We ran DFT (r2SCAN) on NaBe₂GaCl₆ (space group C2/c) and found that its effective electron mass at 20° to the c direction is 2.0 m₀, its effective electron mass at 5° to the [101] direction is 5.0 m₀ and its electron effective mass along [010] is 5.3 m₀.

We ran DFT (r2SCAN) on UOs3B2 (space group P6/mmm) and found that its ε_2 at 3 eV excluding the intraband (Drude) term is 19 and its ε_2 at 5 eV excluding the intraband (Drude) term is 12.

When Dy₃Co₂Ge₄ (space group C2/m) is calculated with DFT (r2SCAN), the C46 is 8.9 GPa.

We ran r²SCAN+rVV10 on BaSn₃I₈ (space group R3̄m) and found that its enthalpy of formation is -0.88 eV atom⁻¹.

When SrCa₅O₆ (space group C2/m) is calculated with DFT (r2SCAN), the pressure coefficient of the band gap dE_g/dP is -2.6 meV/GPa, the computed band gap volume deformation potential is 0.29 eV, the computed volume deformation potential of the minimum direct band gap is 0.74 eV and the bulk modulus (K) is 112 GPa.

When ordered ScSb₀.₂As₀.₈ (space group I4/m) is calculated with DFT (r2SCAN), the shear modulus G is 54.9 GPa, the elastic modulus is 136 GPa, the ν is 0.24, the crystal density is 4.99 g/cm3, the bulk modulus (K) is 86.3 GPa and the elastic anisotropy (universal index) is 0.47.

When BaRhIn₃Sn (space group Pmma) is calculated with DFT (r2SCAN) (remark: metallic, and in good metals electrons carry most of the heat), the K/μ is 1.95, the longitudinal speed of sound is 3.28 km s⁻¹, the transverse sound velocity is 1.81 km s⁻¹, the Debye-averaged speed of sound is 2.02 km s⁻¹, the Debye temperature (Θ_D) is 202 K and the amorphous limit of the lattice thermal conductivity is 0.44 W/(m·K).

We ran hybrid DFT (HSE06) on Sr₄PbSe₅ (space group I4/m) and found that its computed smallest direct band-gap energy E_g,dir is 2.76 eV, its computed E_gap with SO coupling is 2.27 eV and its computed minimum vertical band gap in the presence of SOC is 2.27 eV.